According to PBEsol on HSE06 geometries, C on Si's site next to a vacancy of Si in zinc-blende SiGe (F-43m) (an ordered alloy, charge -1, spin 1/2, about Cs symmetry, nucleus: Ge with 3 Si at 2.42 to 2.45 Å, 3.38 Å from the atom with the most spin) (remark: the ground state is unsure; may be spin-contaminated; rough, as it's sensitive to the k-mesh; the isotropic part lacks core polarization) has an isotropic ⁷³Ge hyperfine coupling a of -10.2 MHz and an axial ⁷³Ge hyperfine coupling b (A∥ = a + 2b) of -0.11 MHz.
At the PBEsol on HSE06 geometries level, N_{O} in alpha-quartz GeO2 (No. 152) (charge +1, spin 1, about C1 symmetry, nucleus: Ge with 3 O at 1.71 to 1.73 Å and 1 N at 1.93 Å, 1.93 Å from the atom with the most spin) (remark: a lower, rearranged state exists; the isotropic part lacks core polarization) shows an isotropic ⁷³Ge hyperfine coupling a of 9.19 MHz and an axial ⁷³Ge hyperfine coupling b (A∥ = a + 2b) of 0.28 MHz.